HISS predicts that P on O's site in bixbyite In2O3 [Ia-3] (net spin 1 μB at charge +2 and 0 μB at charge +1) (remark: it has rearranged away from the named sites; one charge is never the lowest (negative U); the host also self-traps holes; such values missed their lab check) has a vertical emission energy if radiative (hole capture at charge +1) of 1.11 eV and a vertical photoionization energy (hole release from charge +2) of 3.01 eV.

HSE06 gives C on N's site in β-Si3N4 [P63/m] (on the N site with 3 Si neighbours at a mean 1.73 Å, net spin 0 μB at charge +1 and 1 μB at charge 0) (remark: such energies were too low in their lab check) a vertical emission energy if radiative (electron capture at charge +1) of 1.15 eV and a vertical photoionization energy (hole release from charge +1) of 4.62 eV.

DD-r2SCAN gives Rh on a lattice site (Rh_{Si}) in c-Si (spin-polarized, total moment 0 μB at charge state +1 and 1 μB at charge state 0) (remark: such values missed their lab check) a vertical emission energy if radiative (electron capture at charge +1) of 0.42 eV, a vertical photoionization energy (electron release from charge 0) of 0.75 eV, a vertical emission energy if radiative (hole capture at charge 0) of 0.40 eV and a vertical photoionization energy (hole release from charge +1) of 0.73 eV.

HSE06 gives a Hf interstitial (Hf_{i}) in monoclinic HfO2 [No. 14] (spin magnetic moments of 1 and 0 μB in charge states +1 and 0, respectively, metastable in charge state 0) (remark: such energies were too low in their lab check) a vertical emission energy if radiative (electron capture at charge +1) of 0.20 eV and a vertical photoionization energy (electron release from charge 0) of 1.60 eV.

HSE06 gives substitutional Co on the Si site (Co_{Si}) in zinc-blende Si0.5Ge0.5 (ordered alloy, total magnetic moment 1 μB for q = 0 and 2 μB for q = -1) (remark: may be a broken-symmetry spin state; such energies were too low in their lab check) a vertical emission energy if radiative (electron capture at charge 0) of 0.69 eV, a vertical photoionization energy (electron release from charge -1) of 0.84 eV, a vertical emission energy if radiative (hole capture at charge -1) of 0.26 eV and a vertical photoionization energy (hole release from charge 0) of 0.40 eV.

DD-r2SCAN predicts that Hg on a lattice site (Hg_{C}) in diamond (C) (spin-polarized, total moment 1 μB at charge state -1 and 0 μB at charge state -2) (remark: such values missed their lab check) has a vertical emission energy if radiative (electron capture at charge -1) of 1.52 eV, a vertical photoionization energy (electron release from charge -2) of 1.76 eV, a vertical emission energy if radiative (hole capture at charge -2) of 3.82 eV and a vertical photoionization energy (hole release from charge -1) of 4.07 eV.

HSE06 gives the vacancy-S pair (Va_{O}–S_{O}) in α-quartz O2Si (spin magnetic moments of 1 and 0 μB in charge states +1 and 0, respectively, metastable in charge state 0) (remark: one charge is never the lowest (negative U); such energies were too low in their lab check) a vertical emission energy if radiative (electron capture at charge +1) of 1.49 eV, a vertical photoionization energy (electron release from charge 0) of 4.39 eV, a vertical emission energy if radiative (hole capture at charge 0) of 3.44 eV and a vertical photoionization energy (hole release from charge +1) of 6.33 eV.

HSE06 gives substitutional Co on the Si site (Co_{Si}) in 4H-CSi [No. 186] (hexagonal Si site, spin moment 0 μB in charge state +1 and 1 μB in charge state 0) (remark: a lower electronic state was found; such energies were too low in their lab check) a vertical emission energy if radiative (electron capture at charge +1) of 1.88 eV, a vertical photoionization energy (electron release from charge 0) of 2.76 eV, a vertical emission energy if radiative (hole capture at charge 0) of 0.38 eV and a vertical photoionization energy (hole release from charge +1) of 1.26 eV.

HSE06 gives Mg on Ga's site in β-Ga2O3 [C2/m] (on the Ga site with 6 O neighbours at a mean 2.00 Å, net spin 2 μB at charge +1 and 1 μB at charge 0, in a metastable form at charge 0) (remark: such energies were too low in their lab check) a vertical emission energy if radiative (electron capture at charge +1) of 2.66 eV.

r2SCAN predicts that Tc at the Ga position in zinc-blende gallium phosphide (total spin moment of 1 μB in the +1 charge state and 0 μB in the 0 charge state) (remark: such energies were too low in their lab check) has a vertical emission energy if radiative (electron capture at charge +1) of 1.69 eV and a vertical photoionization energy (hole release from charge +1) of 0.15 eV.

DD-r2SCAN gives substitutional Sr on the Ga site (Sr_{Ga}) in wurtzite GaN [No. 186] (spin-polarized, total moment 2 μB at charge state +1 and 1 μB at charge state 0) (remark: such values missed their lab check) a vertical emission energy if radiative (electron capture at charge +1) of 2.47 eV and a vertical photoionization energy (hole release from charge +1) of 1.22 eV.

r2SCAN gives substitutional Ir on the Ga site (Ir_{Ga}) in GaInO4Zn [No. 10] (cation-ordered cell, M = 0 μB at charge +2, M = 1 μB at charge +1) (remark: a lower electronic state was found; such energies were too low in their lab check) a vertical emission energy if radiative (electron capture at charge +2) of 0.16 eV and a vertical photoionization energy (hole release from charge +2) of 1.63 eV.